First-principles data

## GdB$_{2}$C [Pmma, No. 51]
r2SCAN results
D$_{calc}$: 6.89 g/cm3
formation energy with respect to competing phases: 59 meV atom⁻¹
atomisation energy per atom: 6.50 eV/atom
density of states at the Fermi level: 0.26 per eV per atom

## Pb$_{12}$Cs$_{12}$B$_{12}$Se$_{37}$ [P1, No. 1]
r2SCAN+rVV10 results
D$_{calc}$: 5.15 g/cm3
formation energy with respect to competing phases: 36 meV atom⁻¹
atomisation energy per atom: 3.75 eV/atom

## VMn$_{2}$S$_{4}$ [Pnma, No. 62]
r2SCAN+rVV10 results
D$_{calc}$: 3.56 g/cm3
formation energy with respect to competing phases: 93 meV atom⁻¹
atomisation energy per atom: 4.45 eV/atom
density of states at the Fermi level: 0.28 per eV per atom

## ScTlTe$_{2}$ [R-3m, No. 166]
r2SCAN results
D$_{calc}$: 6.57 g/cm3
formation energy with respect to competing phases: -51 meV atom⁻¹
atomisation energy per atom: 3.75 eV/atom

## In2IrO5 [P-1], no spin
r2SCAN results
D$_{calc}$: 8.33 g/cm3
atomisation energy per atom: 4.59 eV/atom
density of states at the Fermi level: 0.567 per eV per atom

## NbCu$_{3}$BaO$_{5}$ [P-1, No. 2]
r2SCAN results
D$_{calc}$: 5.34 g/cm3
formation energy with respect to competing phases: 125 meV atom⁻¹
atomisation energy per atom: 5.29 eV/atom

## TiNiGeO$_{5}$ [P-1, No. 2]
r2SCAN+U results
D$_{calc}$: 5.41 g/cm3

## AlSi$_{2}$Bi [R3m, No. 160]
r2SCAN+rVV10 results
D$_{calc}$: 4.66 g/cm3
formation energy with respect to competing phases: 226 meV atom⁻¹
atomisation energy per atom: 3.75 eV/atom
density of states at the Fermi level: 0.05 per eV per atom